First-principles data

r2SCAN ΔSCF on r2SCAN+rVV10 geometries predicts that an N atom (in C8H24N4Ta; bonded to 2 C and Ta, and to Hf of the surface; one of 2 alike) of the adsorbed product of the step Ta(NMe2)5 → Ta(NMe2)4* + NMe2* on bare (-111) surface of monoclinic HfO2 (surface concentration Γ = 0.76 nm⁻²) (remark: not checked against measurements; the product may have lower forms) has a core-level N 1s binding-energy shift (relative to N bonded to 2 C and Ta in gaseous Ta(NMe2)5, a mean over 5 such atoms) of 0.59 eV, an initial-state part of the N 1s shift (relative to N bonded to 2 C and Ta in gaseous Ta(NMe2)5, a mean over 5 such atoms) of 1.51 eV and a final-state (screening) part of the N 1s shift (relative to N bonded to 2 C and Ta in gaseous Ta(NMe2)5, a mean over 5 such atoms) of -0.92 eV.

DD-PBE0 on HSE06 geometries predicts that a pair made of a vacancy on the B sublattice and an O dopant on a N site (VB–ON) in cubic BN (charge 0, spin 1, about C3v symmetry, nucleus: B with 4 N at 1.51 to 1.58 Å, 1.51 Å from the atom with the most spin, mean of 3 alike) has an isotropic ¹¹B hyperfine coupling a of -8.19 MHz, an axial ¹¹B hyperfine coupling b (A∥ = a + 2b) of 1.13 MHz, a quadrupole coupling eQVzz/h of ¹¹B of -0.45 MHz and a net spin on the atom (in its Voronoi cell) of -0.007 electrons.

transition-state theory on PBEsol with r2SCAN+rVV10's prefactor gives a single Al adatom at a B-type step on Al(111) with Ag in every other edge site (remark: the same calculation in r2SCAN+rVV10 missed its lab check on barriers; the adatom is metastable, as it's lower once it enters or rearranges the surface; the added element's arrangement is assumed) a rate per path of descending the step by a hop (25 °C) of 3.8e+06 s⁻¹, a rate per path of descending the step by a hop (100 °C) of 5.5e+07 s⁻¹, a rate per path of descending the step by a hop (250 °C) of 1.2e+09 s⁻¹ and a rate per path of descending the step by a hop (400 °C) of 6.3e+09 s⁻¹.

r2SCAN+rVV10//rev-vdW-DF2 predicts that Al(CH3)3* dissociation to Al(CH3)2* and CH3* on the Al-terminated Al3Ti(110) surface at a precoverage of 10.0 Cl nm⁻² (A = 1.4 nm²) (remark: this method puts whole depositions too far uphill; the surface itself rearranges; the layer rearranges into a lower form than its reference; an adsorbed state may be short-lived; the layer has a lower arrangement that the search missed; may include a further rebuilding of the surface) has a reaction energy (each species adsorbed separately) of 0.21 eV.

r2SCAN+rVV10 predicts that the reaction S-S + H2O → S-OH + H-S of one molecule with one S-S bond in GeS2 (amorphous) (at one 2.06 Å bond picked for a low transition state, with the attacked S bonded to 1 S and 1 Ge, and the leaving S to 1 S and 1 Ge at an angle of 100° to the bond, at the transition state) (remark: a learned potential made the glass; other bonds change too; the highest of 2 saddles) has a Bader charge of the attacked S of -0.11 e, a Bader charge of the leaving S of -0.79 e, a Bader charge of the molecule's O of -1.13 e and a Bader charge of the transferred H of 0.59 e.

LAK on r2SCAN geometries gives CdTe:N (F-43m, N_N = 9.0×10²⁰ cm⁻³, 6.25% of Te sites) (non-SOC calculation, ordered array of charge-neutral dopants, undoped r2SCAN+rVV10 cell parameters) (remark: not checked against measurements) a Fermi level below the valence band edge (undoped host with as many holes in rigid bands) of 0.197 eV and a density of states at the Fermi level (undoped host with as many holes in rigid bands) of 7.2e+21 per eV per cm³.

GGA-PBEsol gives polar orthorhombic ZrO2 (space group Pca2_1) with 3.12% of the cations replaced by Sr and 6.25% by Nb (0 GPa, Zr29Nb2SrO64 quasirandom supercell, single configuration, single domain, 1-axis on the long axis, 3-axis on the polarization vector as defined from cubic fluorite) (remark: not checked against measurements) an elastic constant C44 of 78 GPa, an elastic constant C55 of 80 GPa and an elastic constant C66 of 115 GPa.

rev-vdW-DF2 predicts that an ordered monolayer of the phosphonic acid C8H19O3P (R-PO(OH)2 → RPO3H* + H*, R = octyl, H* on a surface anion) on bare tetragonal SrTiO3(001), SrO-ended (4.95 molecules per nm², 3 per cell) has a number of gauche bonds in the tails of 0 per cell, a mean number of bonds to the surface of 3 per molecule and a mean bond length from the molecule's O to the surface's Sr of 2.64 Å.

LC-ωPBE-D3(BJ)/SMD//B3LYP-D4 with no outer waters predicts that the aqueous conversion of [Hg(C3H2O4)2(H2O)]²⁻ (distorted seesaw, singlet, ligand bound by 3 carboxyl O) to [Hg(C3H2O4)2(H2O)2]²⁻ (trigonal bipyramidal, singlet, ligand bound by 3 carboxyl O) (balanced by liquid water; ligand, in any protonation state: malonate) (remark: not checked against measurements) has a standard Gibbs energy change at 25 °C of 17.3 kJ/mol.

RPBE gives interstitial O next to a vacancy of Al in Al3Y (P63/mmc) (in a hole beside the vacant site) (remark: not checked against measurements) a formation energy relative to that of O's most stable site (extreme Al-rich limit, where a native defect costs no energy) of 1.33 eV, a formation energy relative to that of O's most stable site (extreme Y-rich limit, where a native defect costs no energy) of 0.31 eV and a formation energy relative to that of O's most stable site (chemical potentials midway between their two extremes) of 0.82 eV.

RPBE//rev-vdW-DF2 gives SiH3CH3* → SiH2CH3* + H* on O-precovered, Si-terminated tetragonal WSi2(112) (12.9 O/nm²) (A = 1.24 nm²) (remark: not checked against measurements; the surface itself rearranges; may include a further rebuilding of the surface) a reaction energy (each species adsorbed separately) of 0.08 eV.

RPBE at r2SCAN's lattice predicts that a pair made of a Si antisite on the C site and a F dopant on a C site (SiC–FC) in 4H-SiC (4H structure, charge state 0, defect point group C1) has a bond length F-Si (at the defect) of 1.700 Å.

r²SCAN gives a Zn atom (bonded to 4 O; 2.48 Å from the defect) at interstitial H (charge -1; as a hydroxyl; nearest metals Zn at 2.3 Å, Zn at 2.4 Å, Zn at 2.5 Å, Zn at 2.5 Å and Zn at 2.5 Å) in a-In-Zn-O (cation ratio In:Zn = 1:3) (remark: such values missed their lab check; a learned potential made the glass; it may ionize in a larger cell; metals trap two of the electrons, and in HSE06 such forms are almost never as stable as charge +1) a quadrupole coupling C_Q of ⁶⁷Zn of 18.1 MHz and a field-gradient asymmetry η of 0.15.

ωB97M-V//ωB97X-D3(BJ) gives gaseous W(CO)5(py)⁻ (anion of: pentacarbonyl(pyridine)tungsten) a ground-state spin multiplicity of 2.

r2SCAN on r2SCAN+rVV10 geometries gives the reaction Al-O + NH3 → Al-NH2 + H-O of one molecule with one Al-O bond in amorphous Al2SiO5 (lowest found in a search over such bonds) (remark: the same calculation in r2SCAN+rVV10 missed its lab check on reaction energies; a learned potential made the glass; the search is unsure in glasses with a metal; the attacked bond doesn't fully break) a reaction energy (from the free gas and the empty glass, negative if favourable) of -0.94 eV.

BEEF-vdW on rev-vdW-DF2 geometries gives an ordered monolayer of the phosphonic acid C8H19O3P (R-PO(OH)2 → RPO3* + H2, R = octyl) on bare Ta(110) (5.21 molecules per nm², 2 per cell) (remark: this kind of calculation missed its lab check; such changes were mostly too negative) a change in work function on coating of -2.88 eV.

rev-vdW-DF2 gives the reaction Ni(iPr-dad)2(g) + 12 H2O2(g) → Ni(s) + 12 CO2(g) + 4 HCN(g) + 26 H2(g) (iPr-dad: 1,4-diisopropyl-1,4-diazabutadiene) (remark: this method missed its lab check, putting depositions too far uphill) an electronic reaction energy of -20.39 eV, a reaction free energy with each gas at 1 bar (200 °C) of -43.35 eV, a reaction free energy with each gas at 1 bar (300 °C) of -47.00 eV and a reaction free energy with each gas at 1 bar (400 °C) of -50.69 eV.

r²SCAN gives oxygen vacancy near the Al2O3/Al0.25Ga0.75N(0001) interface (a-Al2O3/Al0.25Ga0.75N(0001) (Ga face) interface 1, site in the a-Al2O3 0.8 Å from the interface, 2 Al + 1 Ga neighbours) (remark: one site in one model; a lower structure may be missing; the same calculation in HSE06 missed its lab check) an effective correlation energy U (charge +1) of -0.08 eV.

r²SCAN predicts that interstitial O near the interface of Al2O3 on Si(001) (1.9 Å into the Si from interface 2, the lower (001) face of Si against Al2O3, bonded to 2 Si at charge 0, bonded to 2 Si at charge -2, Fermi level at the VBM of Si, against O2 molecules) (remark: one site in one model; its rebonding leaves an atom further out short of a bond; its depth differs with its charge; not checked against measurements) has a formation energy (charge -1) of -2.51 eV.

rev-vdW-DF2 predicts that CH3NC(CH3)NCH adsorbed on Co/Si-terminated CoSi2(110) (remark: this method missed its lab check) has a formation energy (against CH4(g), NH3(g) and H2(g)) of 3.54 eV.

PBEsol on HSE06 geometries predicts that a pair made of a F dopant on an O site and a F dopant on an O site (FO–FO) in rutile TiO2 (charge 0, spin 1, about C2 symmetry, nucleus: Ti with 6 O at 1.91 to 2.00 Å, 3.56 Å from the atom with the most spin, mean of 2 alike) (remark: not checked against measurements) has a quadrupole coupling eQVzz/h of ⁴⁷Ti of -12.5 MHz.

RPBE//r2SCAN+rVV10 gives the reaction Ga-O-H* + TiCl4 → Ga-O-TiCl3* + HCl (next cycle's ligand exchange; following O-H* + GaMe3 → O-GaMe2* + CH4 and then O-GaMe2* + H2O → O-GaMe(OH)* + CH4 and then O-GaMe(OH)* + H2O → O-Ga(OH)2* + CH4; the grafted Ga is bonded to one O and one OH of the surface) on α-cristobalite SiO2(101) with a single-silanol surface concentration of 4.9 × 10¹⁴ cm⁻² (simulation cell of area 1.63 nm²) (remark: not checked against measurements; the starting surface has a lower form) an adsorption energy before reaction (negative if bound) of 0.18 eV, a reaction energy (from the separated reactants to the separated products) of -0.13 eV, a reaction energy (from the separated reactants to the separated products, at the best site found) of -0.01 eV, a reaction energy (from the separated reactants to the adsorbed products, before desorption) of -0.06 eV and a desorption energy of the gaseous product of -0.07 eV.

rev-vdW-DF2 predicts that the reaction Hf(N(CH3)2)4(NH)* + H* → Hf(N(CH3)2)3(NH)* + HN(CH3)2* on Hf/N-terminated HfN(100) (remark: this method puts whole depositions too far uphill) has a reaction energy (each species adsorbed separately) of 0.18 eV.

RPBE ΔSCF on r2SCAN+rVV10 geometries gives a C atom (in C6H5CoO; bonded to H, 2 C and Co; one of 5 alike) of the adsorbed product of the step CoCp(CO)2 → Co(C5H5)(CO)* + CO* on clean Pd(111) (surface concentration Γ = 0.95 nm⁻²) (remark: its lab check passed, but had no case like this; may be in another magnetic state; the product may have lower forms) a core-level C 1s binding energy (from the Fermi level, calibrated to one measured line) of 284.05 eV.

optB86b-vdW on r2SCAN geometries predicts that Hf migration by the vacancy mechanism in NbC (Fm-3m) (on Nb's site, paired with a vacancy of Nb) (remark: not checked against measurements; activation energies built on it missed their lab check) has a migration barrier (in all three dimensions) of 5.27 eV and a top of the highest hop in which the guest moves (above the lowest guest-vacancy pair) of 5.27 eV.

r2SCAN+rVV10 predicts that an interstitial Na atom (Na_i) in rock-salt PbSe (Fm-3m) has a distance from the Na atom to its nearest neighbour, Se (charge +1) of 2.75 Å.

r²SCAN gives interstitial H in non-crystalline In-Ge oxide of metal ratio In:Ge = 5:1 (site mean) (remark: a learned potential made the glass; not checked against measurements; leaves out levels buried in the valence band, so may be too shallow; some of its traps are shallow in r2SCAN, and may ionise in a larger cell) a filled Kohn-Sham defect level relative to the conduction band minimum (charge -1, as a hydroxyl beside two trapped electrons) of -0.38 eV.

HSE predicts that Tc on Ge's site in rutile GeO2 (P42/mnm) (charge +2, spin 1/2, about D2h symmetry, nucleus: Ge with 6 O at 1.85 to 1.99 Å, 3.5 Å from the atom with the most spin, mean of 4 alike) (remark: the sign means little, as η is near 1) has a quadrupole coupling eQVzz/h of ⁷³Ge of -21.6 MHz and a field-gradient asymmetry η of 0.96.

r²SCAN gives an In atom (bonded to 5 O; 3.98 Å from the defect) at interstitial H (charge -1; as H on metal; nearest metals In at 1.9 Å, Ga at 1.9 Å, Zn at 2.6 Å, Ga at 2.8 Å and Zn at 3.1 Å) in a-InGaZnO (In:Ga:Zn = 1:4:1) (remark: such values missed their lab check, which had only other elements; a learned potential made the glass; usually not the lowest form at this charge; includes a lasting rearrangement of the glass) a quadrupole coupling C_Q of ¹¹⁵In of 127 MHz and a field-gradient asymmetry η of 0.50.

HSE06 + one-dimensional multiphonon theory gives Au on Hf's site in HfZrO4 (Pc) (net spin 0 μB at charge -1 and 1 μB at charge -2) (remark: the host also self-traps holes; other routes probably dominate; depends on where the coupling is taken; such values missed their lab check badly, and real capture can be far faster) a direct multiphonon capture cross-section at 300 K (hole capture at charge -2) of 9e-21 cm², a direct multiphonon capture cross-section at 150 K (hole capture at charge -2) of 2.7e-21 cm², a direct multiphonon capture cross-section at 450 K (hole capture at charge -2) of 5.3e-20 cm², a direct multiphonon capture coefficient at 300 K (hole capture at charge -2) of 6.6e-14 cm³/s and an activation energy of the capture cross-section near 300 K (hole capture at charge -2) of 0.09 eV.

HSE predicts that an In dopant on an Y site (InY) in cubic Y2O3 (Ia-3) (site 8a, first coordination shell 6 × O, average site–O distance 2.28 Å) (remark: a further charge may be stable) has a lowest stable charge of -2 e.

LAK on r2SCAN geometries predicts that chlorine-doped cubic-phase SrTiO3 (Pm-3m) (Cl on 1.23% of O sites, 6.2×10²⁰ Cl atoms per cm³) (periodic dopants in the neutral charge state, lattice vectors of the r2SCAN-relaxed undoped host, spin-orbit effects omitted) (remark: not checked against measurements; forms that distort the whole host were lower) has a shift of the valence band edge on doping (aligned at the host's cores) of -0.035 eV, a spectral weight kept by the valence band edge of 97 %, a share of the valence band edge on Cl of 0.3 %, a shift of the conduction band edge on doping (aligned at the host's cores) of 0.029 eV, a spectral weight kept by the conduction band edge of 97 % and a share of the conduction band edge on Cl of 0.2 %.